Computed values

HfO2 (space group Pca21), Y on Hf's site next to a vacancy of O, charge 0, spin 1/2, on the O site with 3 Hf at a mean 2.10 Å, about C1 symmetry, nucleus: O with 3 Hf at 2.07 to 2.16 Å and 1 Y at 3.01 Å, 4.76 Å from the atom with the most spin by HSE06 (remark: the electron may be partly the host's own; the sign means little, as η is near 1) => ¹⁷O quadrupole coupling constant 1.33 MHz, quadrupolar asymmetry parameter η_Q 0.98